Computed values

When hole-type charge carriers in TlPt2S3 in P-3m1, no. 164 is calculated with HSE06 + spin-orbit coupling, the S at carrier concentration 1e+18 cm⁻³ and T = 300 K is 563 μV K⁻¹, the S at carrier concentration 1e+19 cm⁻³ and T = 300 K is 367 μV K⁻¹, the S at carrier concentration 1e+20 cm⁻³ and T = 300 K is 186 μV K⁻¹ and the S at carrier concentration 1e+21 cm⁻³ and T = 300 K is 74 μV K⁻¹.

When mobile electrons in BaSb2O6 in P-31m, no. 162 is calculated with HSE06 + spin-orbit coupling, the S at carrier concentration 1e+18 cm⁻³ and T = 900 K is -531 μV K⁻¹, the S at carrier concentration 1e+19 cm⁻³ and T = 900 K is -335 μV K⁻¹ and the S at carrier concentration 1e+20 cm⁻³ and T = 900 K is -154 μV K⁻¹.

We ran r2SCAN + spin-orbit coupling on hole-type charge carriers in ScIrGe in Pnma, no. 62 (remark: The undoped crystal's own electrons and holes change the coefficient by 10 μV/K or more up to 10²¹ per cm³ at 300 K, up to 10²¹ at 600 K and up to 10²¹ at 900 K, and the second set's often at heavier doping and lower temperature too. Those values, of which some even have their sign reversed, hang on the overlap, and on giving electrons and holes the same relaxation time. HSE06 gives these bands no gap) and found that its S at carrier concentration 1e+18 cm⁻³ and T = 900 K is -5 μV K⁻¹, its S at carrier concentration 1e+19 cm⁻³ and T = 900 K is -5 μV K⁻¹, its S at carrier concentration 1e+20 cm⁻³ and T = 900 K is -4 μV K⁻¹ and its S at carrier concentration 1e+21 cm⁻³ and T = 900 K is 11 μV K⁻¹.

When MoO3 in Pc, no. 7 is calculated with r2SCAN, the single-crystal elastic constant C44 is 45.9 GPa, the single-crystal elastic constant C55 is 52.3 GPa, the single-crystal elastic constant C66 is 11.9 GPa, the single-crystal elastic constant C15 is 0.4 GPa, the single-crystal elastic constant C25 is -1.0 GPa and the single-crystal elastic constant C35 is -8.5 GPa.

We ran PBEsol + spin-orbit coupling on YAgSn in P6_3mc, no. 186 and found that its Drude plasma frequency is 2.0 eV, its Fermi velocity v_F (rms) is 0.50 ×10⁶ m/s, its total DOS at the Fermi level (both spins) is 0.15 per eV per atom, its electron–phonon mass-enhancement parameter λ is 0.09, its transport electron-phonon coupling constant is 0.10 and its phonon energy ħω where cumulative λ_tr(ω) reaches λ_tr/2 is 13 meV.

When cubic Laves phase LaIr2 is calculated with r2SCAN, the one-dimensional r.m.s. amplitude of vibration of lanthanum atoms at 298 K is 0.084 Å and the one-dimensional r.m.s. amplitude of vibration of iridium atoms at 298 K is 0.073 Å.

When K2PrI5 in Pnma, no. 62 is calculated with HSE06, the ε_inf is 3.85, the refractive index (RI) is 1.96, the birefringence Δn is 0.055, the below-gap reflectance is 0.106 and the electronic polarizability α_e is 36.6 Å³ per formula unit.

When InPSeS3 in P1, no. 1 is calculated with r2SCAN and r2SCAN+rVV10, the largest ω_LO among the polar modes is 569 cm^-1.

We ran r2SCAN on Ti2Ni2GaSb in I-42d, no. 122 (at 300 K) and found that its κ_lat is 13 W/(m·K), its lattice thermal conductivity κ_pure of isotopically pure material is 14 W/(m·K), its lattice thermal conductivity κ_L for 100 nm grains is 7.2 W/(m·K), its phononic thermal diffusivity is 5.6 mm²/s, its isochoric heat capacity Cv is 2.36 MJ/(m³ K) and its heat-capacity-weighted anharmonic linewidth (% of frequency) is 0.48.

We ran r2SCAN on PdAu15 in P-6m2, no. 187 and found that its Δa/a_0 in percent at a ΔV/V_0 of 1% is 0.21 and its percentage lattice strain Δc/c at 1% volume dilatation is 0.57.

When CuV(PO4)2 in P2_1/m, no. 11 is calculated with r2SCAN, the one-dimensional r.m.s. amplitude of vibration of copper atoms at 0 K is 0.045 Å, the one-dimensional r.m.s. amplitude of vibration of vanadium atoms at 0 K is 0.038 Å, the one-dimensional r.m.s. amplitude of vibration of phosphorus atoms at 0 K is 0.040 Å and the one-dimensional r.m.s. amplitude of vibration of oxygen atoms at 0 K is 0.056 Å.

We ran r2SCAN on 6H-BaTcO3 in P63/mmc (at 300 K) and found that its median free path of the heat carriers is 39 nm, its median speed of heat-carrying phonons is 3.0 km s⁻¹ and its median heat-carrier lifetime is 13 ps.

When BaMn(BO3)2 in R-3, no. 148 (at 600 K) is calculated with r2SCAN+U, the median speed of the phonons responsible for heat conduction along the easiest heat-flow direction is 2.6 km s⁻¹ and the median heat-carrier lifetime in the most thermally conductive direction is 3.3 ps.

When LaV(PO4)2 in C2, no. 5 is calculated with r2SCAN+U, the average self-force constant of La is 158 N/m, the average self-force constant of V is 344 N/m, the average self-force constant of P is 995 N/m and the average self-force constant of O is 339 N/m.

When hole-type charge carriers in oldhamite (CaS) is calculated with r2SCAN + spin-orbit coupling, the S at carrier concentration 1e+18 cm⁻³ and T = 600 K is 643 μV K⁻¹, the S at carrier concentration 1e+19 cm⁻³ and T = 600 K is 445 μV K⁻¹, the S at carrier concentration 1e+20 cm⁻³ and T = 600 K is 256 μV K⁻¹ and the S at carrier concentration 1e+21 cm⁻³ and T = 600 K is 106 μV K⁻¹.

We ran r2SCAN+rVV10 and r2SCAN on CaMgP2Se6 in R3, no. 146 and found that its single-crystal elastic constant C15 is 3.7 GPa.